DFT results

Ge2MgO4Sn [I4mm, no. 107] was studied in rev-vdW-DF2, where its lattice parameter a equals 3.731 Å, its c-axis lattice parameter equals 17.81 Å, its ρ equals 4.720 g/cc and its nearest-neighbor distance averaged over all atoms equals 2.058 Å.

Within PBE+D3(BJ), 1T-hafnium disulfide (-0.5% isotropic strain within the (0001) plane) is found to have a lattice parameter a of 3.587 Å, a c-axis lattice parameter of 5.758 Å, a ρ of 6.280 g/cc, a nearest-neighbor distance averaged over all atoms of 2.538 Å, a minimum first-shell distance around Hf of 2.538 Å and a maximum first-shell bond length around hafnium of 2.538 Å. In experiments on unstrained HfS2 (C6, P-3m1), a = 3.622, c = 5.88 Å. In experiments on unstrained HfS2 (hexagonal, P-3m1), the density is 6 g/cm³.

Within PBE, CdO4Zn3 [R3m, no. 160] is found to have a lattice parameter a of 3.341 Å, a c-axis lattice parameter of 33.38 Å, a ρ of 5.750 g/cc and a nearest-neighbor distance averaged over all atoms of 2.015 Å.

Within PBEsol, thortveitite-type magnesium pyrophosphate (-1.6% isotropic strain within the (001) plane) is found to have a lattice parameter a of 6.344 Å, a b-axis lattice constant of 8.169 Å, a c-axis lattice parameter of 4.562 Å, a ρ of 3.206 g/cc, a nearest-neighbor distance averaged over all atoms of 1.625 Å and a minimum first-shell distance around P of 1.529 Å. In experiments on unstrained Mg2P2O7 (monoclinic, P21/c), the density is 3.058 g/cm³.

CuSn3 [C2/m, no. 12] (P = 2 GPa) was studied in PBEsol, where its lattice parameter a equals 6.752 Å, its b-axis lattice constant equals 3.217 Å, its c-axis lattice parameter equals 8.202 Å, its ρ equals 7.908 g/cc, its nearest-neighbor distance averaged over all atoms equals 2.759 Å and its minimum first-shell distance around Cu equals 2.662 Å.

Mg3O8Zn5 [Pm, no. 6] was studied in PBE, where its lattice parameter a equals 7.737 Å, its b-axis lattice constant equals 3.299 Å, its c-axis lattice parameter equals 7.738 Å, its ρ equals 4.450 g/cc, its nearest-neighbor distance averaged over all atoms equals 1.992 Å and its interaxial angle β in the conventional cell equals 94.43 deg.

AsAuBrSb [P3m1, no. 156] (P = 2 GPa) was studied in PBE, where its lattice parameter a equals 3.847 Å, its c-axis lattice parameter equals 22.53 Å, its ρ equals 8.167 g/cc and its nearest-neighbor distance averaged over all atoms equals 2.801 Å.

Cu3InO2 [R-3m, no. 166] (+2.4% isotropic strain within the (0001) plane) was studied in PBEsol, where its lattice parameter a equals 5.872 Å, its c-axis lattice parameter equals 9.429 Å, its ρ equals 5.971 g/cc, its nearest-neighbor distance averaged over all atoms equals 1.933 Å, its minimum first-shell distance around In equals 2.460 Å and its maximum first-shell bond length around indium equals 2.460 Å.

Al8Cr4Er [I4/mmm, no. 139] was studied in PBE, where its lattice parameter a equals 8.909 Å and its c-axis lattice parameter equals 5.050 Å. In the lab, Al8Cr4Er (I4/mmm) shows a = 8.901, c = 5.123 Å (CeMn4Al8 type).

TiSiC2 [R3m] (+1.6% uniaxial strain along [0001]) was studied in PBEsol, where its lattice parameter a equals 3.158 Å, its c-axis lattice parameter equals 16.24 Å, its ρ equals 3.550 g/cc, its nearest-neighbor distance averaged over all atoms equals 1.937 Å, its minimum first-shell distance around C equals 1.917 Å and its maximum first-shell bond length around carbon equals 2.095 Å.

Within PBE, Cd2GeO6Sn [R3, no. 146] is found to have a lattice parameter a of 5.464 Å, a c-axis lattice parameter of 13.65 Å, a ρ of 7.226 g/cc, a nearest-neighbor distance averaged over all atoms of 2.010 Å, a minimum first-shell distance around Sn of 2.073 Å and a maximum first-shell bond length around tin of 2.119 Å.

Within PBE, Ge3Si5 [P3m1] (-3% biaxial strain in the (0001) plane) is found to have a lattice parameter a of 3.809 Å, a c-axis lattice parameter of 13.10 Å, a ρ of 3.613 g/cc, a nearest-neighbor distance averaged over all atoms of 2.362 Å, a minimum first-shell distance around Ge of 2.367 Å and a maximum first-shell bond length around germanium of 2.432 Å.